Computed values

* TlGeTe<sub>2</sub>(100) surface (space group #140): r²SCAN+rVV10 work function Φ 4.43 eV